Calculated properties

Within a mean-field microkinetic model on optB88-vdW//rev-vdW-DF2 (worse than guessing on published processes), the thermal ALD cycle Ru(chd)(CO)$_{3}$ / purge / O$_{3}$ / purge for Ru on Ru(10-11) (doses: 10 Pa for 2 s then 100 Pa for 10 s, with 5 s purges, chd: 1,3-cyclohexadiene) (remark: this model missed its lab check; the precursor already loosens a ligand as it lands; the model has no sink for the precursor's carbon, so any that stays limits growth; saturation is unsure, as dense layers rebuild the surface; unlimited, CVD-like growth from an endless supply of gas) is found to have a net Ru loading per cycle at T = 200 °C of 2900 atoms/nm².